Formula  Symmetry  Case  Functional  Result
TiMo3S4Se4  Pmm2  -  r2SCAN+rVV10  longest distance from Mo to its first shell of neighbours 2.530 Å
ZrN  Fm-3m, cubic  on the lattice of NbN  PBE  density of states within about 0.2 eV of the Fermi level 0.298 states/eV per atom; mean Fermi velocity 11.04 10⁵ m/s
Sn₂GeTe₃  P-3m1, trigonal  +1.2% uniaxial strain along [1-100]  LDA  energy relative to the unstrained cell 0.277 meV/atom; uniaxial stress, positive in tension 0.296 GPa
Co₂SiGe  P4/mmm, tetragonal  -  r2SCAN  density of states within about 0.2 eV of the Fermi level 0.208 states/eV per atom; mean Fermi velocity 7.227 10⁵ m/s; spin polarisation near the Fermi level 20.96 %; largest spin moment on one atom 0.971 μB